Computed values

* (0001)-oriented α-Al2O3 with its surface hydroxylated to 15.3 bridging OH per nm², surface O atom (bonded to H and 2 Al, and to Ga of the adsorbate; donating an H bond to O; 0.1 Å above the adsorbate-free surface's top heavy atom) beside intact adsorbed Ga(NMe2)3, adsorbed at an areal density of 0.73/nm²: r²SCAN ΔSCF on r²SCAN+rVV10 geometries (remark: its lab check passed, but had no case like this) O 1s binding energy (referenced to the vacuum level of the adsorbate-free surface, calibrated to one measured line) 536.17 eV, oxygen 1s core-electron binding energy shift (ΔCEBE) from the same level in the substrate 1.93 eV, initial-state contribution to the substrate-referenced oxygen 1s binding-energy shift 1.74 eV, final-state contribution to the O 1s core-level shift relative to the substrate peak 0.19 eV
* α-cristobalite SiO2(101) with 4.9 single silanols per nm², surface O atom (bonded to H and Si, and to Zr of the adsorbate; level with the adsorbate-free surface's top heavy atom) beside intact adsorbed Zr(OiPr)4, coverage 0.61 per nm²: PBEsol ΔSCF on r²SCAN+rVV10 geometries (remark: its lab check passed, but had no case like this; at best metastable, as a reacted form is lower) O 1s binding energy (referenced to the vacuum level of the adsorbate-free surface, calibrated to one measured line) 538.65 eV, oxygen 1s core-electron binding energy shift (ΔCEBE) from the same level in the substrate 0.71 eV